| Compound | Case | Functional | Remark | Smallest eigenvalue of the on-site force-constant matrix of Er [eV/Å²] | Intermediate principal value of the onsite force-constant tensor Φ_ii of the erbium atom [eV/Å²] | on-site IFC of Er (stiffest axis) [eV/Å²] |
|---|---|---|---|---|---|---|
| gallium nitride GaN | Er-on-Ga substitution, electrically neutral | DFT (PBEsol) | from a small supercell, whose images affect the defect strongly | 19.3 | 22.7 | 22.7 |